Simulation summary

[r2SCAN meta-GGA] CsZn2Sb2 in I4/mmm, #139, (1 0 3) surface: γ_surf = 0.31 J/m²